We ran r2SCAN+rVV10 with HSE06 band edges on NiAl(110) on Sc2O3(110) (bixbyite structure) and found that its electron barrier is 2.04 eV.

When the Al0.625Ga0.375As0.125Sb0.875–Ga0.125In0.875As heterointerface (substrate: Ga0.125In0.875As(001)) is calculated with HSE06+SOC, the electron barrier from the first layer into the second is -1.31 eV, the hole barrier from the first layer into the second is 0.335 eV, the calculated first layer's gap is 1.32 eV and the calculated second layer's gap is 0.341 eV.

We ran r2SCAN+rVV10 with HSE06 band edges on cubic CdS(111)A covered by hexagonal C(0001), coincidence cell 2 (remark: this method failed a lab check: a barrier's change between two metals on one substrate) and found that its electron barrier is 0.696 eV and its hole barrier is 1.41 eV.

When the AuCo/a-Al2O3 interface is calculated with r2SCAN (remark: a learned potential made the glass; this method failed a lab check: effective work function on HfO₂), the effective work function is 4.78 eV.